Q: What does r2SCAN+rVV10 on rev-vdW-DF2 geometries give for an ordered monolayer of the carboxylic acid C7HF5O2 (R-COOH → RCOO* + ½ H2, R = pentafluorophenyl) on bare (110) surface of NiAl (remark: not checked against measurements; a small difference, which magnifies errors)?
A: The incremental reaction energy per added molecule (2.89 → 3.46 nm⁻², negative if exothermic) is -2.3 eV and the incremental reaction energy per added molecule (3.46 → 4.33 nm⁻², negative if exothermic) is -2.4 eV.

Task: estimate the BEEF-vdW on rev-vdW-DF2 geometries result for an ordered monolayer of the thiol C6H5F9S (R-SH → RS* + ½ H2, R = 1H,1H,2H,2H-perfluorohexyl) on clean gold (111) surface (remark: not checked against measurements; without the metal adatoms that real thiolates bind; without the herringbone reconstruction; a small difference, which magnifies errors).
Answer: incremental reaction energy per added molecule (2.29 → 2.75 nm⁻², negative if exothermic) -0.4 eV and incremental reaction energy per added molecule (2.75 → 3.43 nm⁻², negative if exothermic) -0.9 eV

Task: estimate the r2SCAN+rVV10 on rev-vdW-DF2 geometries result for an ordered monolayer of the phosphonic acid C10H6F17O3P (R-PO(OH)2 → RPO3H* + H*, R = 1H,1H,2H,2H-perfluorodecyl, H* on a surface anion) on bare rutile SnO2(110) (remark: not checked against measurements; sensitive to the slab's thickness; a small difference, which magnifies errors; at one density or more, protons moved, so the layer isn't quite the equation's product).
Answer: incremental reaction energy per added molecule (1.86 → 2.33 nm⁻², negative if exothermic) -4.8 eV

Task: estimate the BEEF-vdW on rev-vdW-DF2 geometries result for an ordered monolayer of the sulfonic acid C8H18O3S (R-SO3H → RSO3* + H*, R = octyl, H* on a surface anion) on bare RuO2(110) (remark: not checked against measurements; r2SCAN+rVV10's magnetism here may be an artefact; a small difference, which magnifies errors; at one density or more, not every molecule is bonded to the surface; at one density or more, protons moved, so the layer isn't quite the equation's product; at one density or more, without spin, though the layer may be magnetic).
Answer: incremental reaction energy per added molecule (3.40 → 5.10 nm⁻², negative if exothermic) -0.9 eV

Q: What does rev-vdW-DF2 give for an ordered monolayer of the phosphonic acid C11H25O3P (R-PO(OH)2 → RPO3H* + H*, R = undecyl, H* on a surface anion) on bare w-ZnO(10-10) (remark: not checked against measurements; a small difference, which magnifies errors; at one density or more, protons moved, so the layer isn't quite the equation's product)?
A: The incremental reaction energy per added molecule (2.39 → 2.98 nm⁻², negative if exothermic) is -3.9 eV.

Task: estimate the BEEF-vdW on rev-vdW-DF2 geometries result for an ordered monolayer of the phosphonic acid C4H11O3P (R-PO(OH)2 → RPO3* + H2, R = butyl) on bare (110) surface of RuAl (remark: not checked against measurements; r2SCAN+rVV10's magnetism here may be an artefact; a small difference, which magnifies errors; at one density or more, the molecules pull a cation off the surface, and may etch it).
Answer: incremental reaction energy per added molecule (3.19 → 3.99 nm⁻², negative if exothermic) 1.4 eV

Task: estimate the rev-vdW-DF2 result for an ordered monolayer of the carboxylic acid C12H25NO2 (R-COOH → RCOO* + ½ H2, R = 11-aminoundecyl) on clean ruthenium (0001) surface (remark: not checked against measurements; a small difference, which magnifies errors).
Answer: incremental reaction energy per added molecule (3.97 → 4.54 nm⁻², negative if exothermic) -2.2 eV and incremental reaction energy per added molecule (4.54 → 5.29 nm⁻², negative if exothermic) -2.0 eV

Q: What does rev-vdW-DF2 give for an ordered monolayer of the alcohol C10H5F17O (R-OH → RO* + H*, R = 1H,1H,2H,2H-perfluorodecyl, H* on a surface anion) on bare GaN(10-10) (remark: not checked against measurements; a small difference, which magnifies errors)?
A: The incremental reaction energy per added molecule (2.03 → 2.43 nm⁻², negative if exothermic) is -2.6 eV and the incremental reaction energy per added molecule (2.43 → 3.04 nm⁻², negative if exothermic) is -3.3 eV.

Task: estimate the rev-vdW-DF2 result for an ordered monolayer of the phosphonic acid C4H11O3P (R-PO(OH)2 → RPO3H* + H*, R = butyl, H* on a surface anion) on unpassivated (010) face of β-Ga2O3 (remark: not checked against measurements; the uncoated surface has a lower, rebuilt form; a small difference, which magnifies errors; at one density or more, protons moved, so the layer isn't quite the equation's product; at one density or more, includes a rearrangement of the surface).
Answer: incremental reaction energy per added molecule (1.46 → 2.91 nm⁻², negative if exothermic) -3.5 eV and incremental reaction energy per added molecule (2.91 → 4.37 nm⁻², negative if exothermic) -2.5 eV